Simulation summary

orthorhombic Ni<sub>2</sub>Si | DFT (LDA) | theoretical density 7.80 g/cm^3 | decomposition energy (negative if stable) -47 meV/atom | DOS at E<sub>F</sub> 0.48 per eV per atom; vs lab value: density 7.23 g/cm³ (orthorhombic)
SrTe3O8 (space group P42/m), Pb on Te's site | r2SCAN, against HSE06's band edges | depth of the defect's deepest level from the nearer band edge 1.42 eV
Rh<sub>2</sub>O<sub>3</sub>(II) | G0W0 with spin-orbit coupling | calculated band gap 1.5 eV; vs lab value: Rh2O3 (I, R-3c): band gap 1.4 eV
monoclinic Zn<sub>15</sub>PtO<sub>16</sub> (space group Cm) | DFT-r2SCAN | average volume per atom 12 A^3/atom
trigonal Mg<sub>2</sub>Ga<sub>2</sub>Te<sub>5</sub>(0001) surface (space group P-3m1) | r2SCAN+rVV10 | electron affinity χ from a semilocal functional 4.08 eV | ionisation potential from a semi-local functional 4.59 eV
tetragonal CuMg<sub>2</sub>GaSe<sub>4</sub> (space group I-42m) | DFT-HSE06 | calculated minimum vertical gap between the valence and conduction bands 2.22 eV | calculated band-gap energy (incl. SOC) 2.15 eV
BeIn2SiN4 (space group I-42m) | DFT-HSE06 | calculated band gap 2.5 eV
MgGa2SiN4 (space group I-42m), interstitial N | the study of a defect in HSE06 (with r2SCAN's lattice and size correction) | HSE06 donor ionization energy 2.36 eV | HSE06 acceptor ionisation energy of the defect, measured from the top of the valence band 3.03 eV | distance of the deepest charge transition level from the closer band edge, calculated with HSE06 1.83 eV
orthorhombic PrSnGe (space group Cmcm) | r2SCAN+rVV10 (remark: 4f levels left out) | calculated band gap 0.0 eV
monoclinic Ba<sub>2</sub>GeSe<sub>4</sub> (space group P2<sub>1</sub>/m) | r2SCAN+rVV10 | theoretical density 5.13 g/cm^3 | decomposition energy (negative if stable) -47 meV/atom | crystal binding energy relative to isolated atoms 4.36 eV atom⁻¹
monoclinic Y<sub>5</sub>Al<sub>3</sub>C<sub>4</sub> (space group C2/m), rich: C | DFT-r2SCAN | surface energy γ of the lowest-energy face in its most stable termination at the carbon-rich limit 0.89 J/m^2 | C-rich-limit work function ϕ of the energetically favoured termination of the easiest-to-form face 3.58 eV
triclinic Ag<sub>4</sub>Ta<sub>7</sub>VF<sub>48</sub>(001) surface (space group P1) | r2SCAN+D4 | surface energy γ 0.1 J/m^2